r²SCAN gives an O atom (bonded to 1 In and 3 Zn; 3.19 Å from the defect) at an O vacancy holding two H (charge +2; as one H on metal and a hydroxyl; the missing O was bonded to 2 Ga and 1 Zn; nearest metals Ga at 1.8 Å, Ga at 1.9 Å, Zn at 2.6 Å, Zn at 3.2 Å and Ga at 3.4 Å) in non-crystalline In–Ga–Zn oxide with [In]:[Ga]:[Zn] = 1:3:6 (remark: not checked against measurements; a learned potential made the glass; without the cell's charged background, about 0.2 eV higher per unit of positive charge; with the core hole its sign may differ) an initial-state chemical shift of the O 1s binding energy from its mean in the defect-free film of 0.04 eV and an O 1s BE shift (initial state only, same atom, defective minus pristine) of 0.33 eV.
r²SCAN predicts that an O atom (bonded to 2 In and 2 Zn; 3.04 Å from the defect) at an O vacancy with one H 2.0 Å away (charge -1; as H on metal; the missing O was bonded to 3 In and 1 Zn; the metals nearest to the vacant site are Zn at 1.5 Å, In at 2.0 Å, In at 2.3 Å, In at 2.8 Å and In at 3.0 Å) in amorphous InZnO_x (In/Zn = 1/1) (remark: not checked against measurements; a learned potential made the glass; it may ionize in a larger cell; metals trap two of the electrons, and in HSE06 such forms are almost never as stable as charge +1; without the cell's charged background, about 0.2 eV higher per unit of positive charge; with the core hole its sign may differ) has an initial-state chemical shift of the O 1s binding energy from its mean in the defect-free film of -0.20 eV and an O 1s BE shift (initial state only, same atom, defective minus pristine) of -0.09 eV.
RPBE//rev-vdW-DF2 gives atomic C adsorbed on Mo(110) precovered with 6.2 Br per nm² (1.12 nm² cell) (remark: the same calculation in rev-vdW-DF2 missed its lab check on clean surfaces) a ΔE_form (ref. CH4(g) and H2(g)) of 1.41 eV and a change in adsorption energy relative to the clean surface (positive = weaker binding) of 0.13 eV.
r2SCAN molecular dynamics gives the recoil ejection of AlF from the surface of clean Al(100) surface after addition of 0.8 F/nm² (kick along the outward normal to the group AlF as a whole with ligands that it shared with its neighbours, which has 8 Al-Al and 1 F-Al bonds to the surface and whose Al lies 1.16 Å below the highest atom, 1.27 nm² cell at 0 K) (remark: not checked against measurements) an estimated outward kinetic energy of the ejected AlF after a recoil of 3.124 eV of 0.01 eV and an estimated outward kinetic energy of the ejected AlF after a recoil of 4.238 eV of 1.29 eV.
HSE predicts that the Re_Zr defect in ordered Hf0.5Zr0.5O2 (P-1) (ordered alloy) has a PL band width W(300 K) for hole capture by the 0 state of 0.74 eV.
HSE06 + one-dimensional multiphonon theory gives the Mn_B defect in zinc-blende boron nitride (total magnetic moment 4 μB for q = 0 and 5 μB for q = -1) (remark: other routes probably dominate; such values missed their lab check badly, and real capture can be far faster) an electron capture cross-section σn at 300 K via direct multiphonon emission, defect charge q = 0 before capture of 1.1e-23 cm², an electron capture cross-section σn at 150 K via direct multiphonon emission, defect charge q = 0 before capture of 1.1e-23 cm², an electron capture cross-section σn at 450 K via direct multiphonon emission, defect charge q = 0 before capture of 1.9e-23 cm², an electron capture coefficient Cn at 300 K by direct multiphonon capture, initial charge state 0 of 1.9e-16 cm³/s and an Ea of the electron capture cross section around 300 K, defect initially in charge state 0 of 0.02 eV.
HSE gives the H_i-Sc_Mg associate in periclase (magnesia) (lowest-energy structure taken separately for each charge) (remark: the pair may not be bound; not checked against measurements) a (+2/0) thermodynamic transition level above the valence band edge of 4.01 eV, a pressure coefficient of the (+2/0) charge transition level with respect to the valence band edge of 1 meV/GPa and a d[EC − ε(+2/0)]/dP of 63 meV/GPa.
B2GP-PLYP-D3(BJ)//ωB97X-D3(BJ) gives the gas-phase dissociative ionization e⁻ + PdCl2(cod) → PdCl2⁺ + cod + 2 e⁻ (cod: 1,5-cyclooctadiene) (remark: not checked against measurements) a 0 K thermochemical threshold energy of 13.80 eV.
HSE06 on r2SCAN geometries predicts that an H atom (neighbours Ga at 1.58 Å (which has 4 O); nearest O at 2.49 and 2.52 Å; H at 2.03 Å) at an O vacancy holding two H (charge 0; as two H on metals; the missing O was bonded to 1 In, 2 Ga and 1 Zn; nearest metals Ga at 2.0 Å, Ga at 2.2 Å, In at 2.3 Å, Zn at 2.8 Å and Ga at 3.4 Å) in amorphous In-Ga-Zn oxide (In:Ga:Zn = 2:3:1) (remark: such values missed their lab check, which had only other elements; a learned potential made the glass) has a quadrupolar coupling C_Q(²H) of 0.073 MHz and a quadrupole asymmetry parameter η of 0.03.
r2SCAN+rVV10 gives the etch step (*Si)GeF3 + HF(g) + H2O(g) → *SiH + GeF4(g) + H2O(g) (HF breaking the last Ge-Si back bond, with H2O as the proton's relay; once the site has reacted with 2 HF) on H-terminated Si0.5Ge0.5(100)-(2×1) with one H per dimer atom (Ge center with bond distances of 1.73, 1.75 and 1.75 Å to F and 2.39 Å to Si before reaction, 2.39 Å bond cleaved, 1.22 nm² simulation cell) (remark: this method missed its lab check on barriers; a lower path may exist; one random arrangement of the alloy) an Ea (from the adsorbed state) of 2.25 eV and a TS energy relative to isolated reactants of 1.19 eV.
r²SCAN predicts that the Zr_Hf-F_O associate in o-hafnium dioxide (Pca21) (lowest-energy structure taken separately for each charge) (remark: not checked against measurements) has a lowest principal value of the elastic dipole tensor for q = +1, EF = E_VBM (positive = expansive) of -2.0 eV, a median eigenvalue of Pij for q = +1 and EF = Ev (positive = lattice expansion) of 2.5 eV and a maximum eigenvalue of the elastic dipole tensor Pij for q = +1 and EF = E_VBM (positive = expansive) of 4.0 eV.
r2SCAN ΔSCF gives an O atom (neighbours In at 2.13 Å (which has 5 O), In at 2.16 Å (5 O), In at 2.23 Å (6 O), In at 2.27 Å (6 O); 2.84 Å from the defect) at an O vacancy (charge 0; the missing O was bonded to 1 In, 1 Ga and 1 Zn; nearest metals Ga at 1.7 Å, Zn at 1.7 Å, In at 2.2 Å, In at 3.0 Å and Zn at 3.3 Å) in amorphous In-Ga-Zn oxide (In:Ga:Zn = 2:1:3) (remark: not checked against measurements; a learned potential made the glass) a ΔEB(O 1s) with respect to the pristine-film O average of 0.00 eV.
r2SCAN+rVV10 predicts that t-phase Hf0.5Zr0.5O2 (P42/nmc) with 6.25% Tm (cation-site basis) and 1.56% compensating O vacancies (O-site basis) (no applied stress, one SQS realization with cell contents Hf15Zr15Tm2O63) (remark: this method missed its lab check) has a mean static dielectric constant at fixed strain of 46.4, a smallest principal component of the clamped static dielectric tensor of 20.3, an intermediate principal value of the clamped static dielectric tensor of 54.1 and a maximum principal static dielectric constant, strain-clamped of 64.9.
r2SCAN-D4//ωB97X-D3(BJ) gives the gas-phase ligand-exchange reaction IrF6 + In(CH3)3 → Ir(CH3)F5 + In(CH3)2F (remark: not checked against measurements; DFT didn't confirm the whole path; strong spin-orbit coupling is left out) a ΔH≠ at T = 298 K, quartet spin surface, step 2 of 2, relative to separated reactants of -82.0 kJ/mol.
LAK on r2SCAN geometries predicts that an O atom (bonded to 2 In and 1 Ga; 3.78 Å from the defect) at an O vacancy with one H 2.9 Å away (charge -1; as H on metal; the missing O was bonded to 3 In and 1 Zn; the metals nearest to the vacant site are In at 1.9 Å, In at 2.1 Å, Zn at 2.2 Å, In at 2.2 Å and In at 3.6 Å) in non-crystalline In–Ga–Zn oxide with [In]:[Ga]:[Zn] = 4:1:1 (remark: such values missed their lab check; a learned potential made the glass; it may ionize in a larger cell; metals trap two of the electrons, and in HSE06 such forms are almost never as stable as charge +1) has a ¹⁷O quadrupole coupling constant (C_Q) of 3.02 MHz.
ωB97M-V//ωB97X-D3(BJ) gives the gas-phase ligand-exchange reaction Ti(CH3)I3 + Al(CH3)3 → Ti(CH3)2I2 + Al(CH3)2I an Eckart tunnelling factor κ at 100 °C for the highest TS of 1, an Eckart tunnelling factor κ at 200 °C for the highest TS of 1, an Eckart tunnelling factor κ at 300 °C for the highest TS of 1 and an Eckart tunnelling factor κ at 400 °C for the highest TS of 1.
r²SCAN predicts that a Zn atom (bonded to 4 O; 2.24 Å from the defect) at an O vacancy (charge +2; the missing O was bonded to 1 In and 3 Zn; nearest metals Zn at 2.2 Å, In at 2.3 Å, Zn at 2.3 Å, Zn at 2.9 Å and Zn at 3.7 Å) in amorphous In-Ga-Zn oxide (In:Ga:Zn = 5:1:6) (remark: not checked against measurements; a learned potential made the glass; includes a lasting rearrangement of the glass; without the cell's charged background, about 0.2 eV higher per unit of positive charge; with the core hole its sign may differ) has an initial-state chemical shift of the Zn 1s binding energy from its mean in the defect-free film of -0.40 eV and a Zn 1s BE shift (initial state only, same atom, defective minus pristine) of -0.40 eV.
LDA on r2SCAN+rVV10 geometries predicts that a free-standing (110) film of 6 cation layers cut from rutile (P42/mnm) SnO2 (2×1 cell, bare, doped with 1 Ge for Sn per 43 Å² cell, dopants in the middle layers) (remark: not checked against measurements) has a solution energy (taking up rutile GeO2 and giving off rutile SnO2) of 0.609 eV per Ge and a doping-induced change in vacuum-level offset (absolute value) of 0.07 eV.
GGA-PBEsol predicts that Ni migration by the interstitial mechanism in alpha-quartz GeO2 (P3121) (path: the lowest for long-range travel along one line, charge +2) (remark: a rival form or path lies close; not checked against measurements) has a volume of migration, defined as +∂Em/∂p of 1.4 Å^3.
HISS predicts that the H_i defect in cuprite (dicopper oxide) (total spin moment of 1 μB in the 0 charge state and 0 μB in the -1 charge state, with a metastable structure in the 0 charge state) (remark: one vibration describes it poorly; such barriers missed their lab check, and real ones can be far lower) has a Marcus barrier for conduction-band electron capture by the 0 charge state of 0.70 eV and a nonradiative hole capture barrier in the Marcus approximation, charge state -1 before capture of 0.47 eV.
PBEsol on HSE06 geometries predicts that the Sc_Al-Hf_Al associate in w-aluminium nitride (charge -1, spin 1, about Cs symmetry, nucleus: Al with 4 N at 1.88 to 1.90 Å, 5.39 Å from the atom with the most spin, mean of 2 alike) (remark: the isotropic part lacks core polarization) has an isotropic component of the aluminum-27 hyperfine interaction of 5.26 MHz and a b(²⁷Al) = (A∥ − A_iso)/2 of 0.30 MHz.
r²SCAN gives an O atom (bonded to 2 Ga and 1 Zn; 2.81 Å from the defect) at an O vacancy with one H 3.1 Å away (charge -1; as H on metal; the missing O was bonded to 3 Ga; the metals nearest to the vacant site are Ga at 1.6 Å, Ga at 2.3 Å, Ga at 2.6 Å, Ga at 3.0 Å and Zn at 3.2 Å) in non-crystalline In–Ga–Zn oxide with [In]:[Ga]:[Zn] = 1:4:1 (remark: not checked against measurements; a learned potential made the glass; it may ionize in a larger cell; metals trap two of the electrons, and in HSE06 such forms are almost never as stable as charge +1; includes a lasting rearrangement of the glass; without the cell's charged background, about 0.2 eV higher per unit of positive charge; with the core hole its sign may differ) an initial-state chemical shift of the O 1s binding energy from its mean in the defect-free film of 0.43 eV and an O 1s BE shift (initial state only, same atom, defective minus pristine) of 0.18 eV.
optB86b-vdW on r2SCAN geometries predicts that vacancy-assisted manganese migration in trinickel silicide (Pm-3m) (replacing nickel, with a nickel-site vacancy as its partner) (remark: not checked against measurements; an upper bound; activation energies built on it missed their lab check) has a barrier to long-range 3D migration of 1.01 eV and an E_saddle,max (solute hops) − E_min (solute–vacancy pair) of 0.71 eV.
r2SCAN on HSE06 geometries gives the As_O defect in c-indium sesquioxide (charge +2, spin 1/2, about C1 symmetry, nucleus: In with 4 O at 2.06 to 2.17 Å and 1 As at 2.43 Å, 2.43 Å from the atom with the most spin) (remark: this charge is never the stable one) a ¹¹⁵In nuclear quadrupole coupling constant of -175 MHz and a net spin within the atom's Voronoi cell of 0.005 electrons.